Simulation summary

| Crystal | Symmetry | System | Functional | Result |
|---|---|---|---|---|
| GeBi₂Te₄ | - | freestanding sheet | PBEsol | computed min. direct gap 0.667 eV |
| TiMoHfO₆ | P3m1 | - | LDA | density ρ 8.038 g/cm³; nearest-neighbor distance averaged over all atoms 2.070 Å; unit-cell parameter a 3.440 Å; cell length c 8.430 Å; average Mo-site bond length (8 nearest neighbors) 2.098 Å |
| VFeSb | F-43m | - | LDA | ΔH_f -0.29 eV/atom |
| Fe2Pt3 | R-3m | -1.5% biaxial strain in the (0001) plane, other dimensions held | EAM (force field) | strain energy per atom 9.629 meV atom⁻¹; mean in-plane stress σ_∥ (positive = tensile) -7.790 GPa |